Simulation summary

Hf2S3Se3Zr [P3m1], biaxially strained by +1.5% in the (0001) plane / r²SCAN+D3(BJ) / lattice strain Δd/d_0 of the (0001) planes: -0.742 %